First-principles data

Calculations on C$_7$H$_6$BFO$_2$ [P$\bar{1}$] with HSE06 hybrid DFT yield a computed E$_g$^dir of 5.16 eV and a computed E$_g$^SOC of 4.99 eV. Calculations on CdF$_7$HfTl [Cmcm] with r2SCAN meta-GGA yield a computed E$_g$^dir of 5.59 eV and a computed E$_g$^SOC of 5.38 eV. Calculations on CaIrO$_6$Sn [P$\bar{3}$1c] with HSE06 hybrid DFT yield a computed E$_g$^dir of 1.84 eV. With HSE06 hybrid DFT, we obtain for barium zinc oxysulfide (BaZnOS) [P3m1] a computed E$_g$^dir of 3.56 eV and a computed E$_g$^SOC of 3.46 eV. Experimentally, BaZnOS (orthorhombic) has a band gap of 3.9 eV.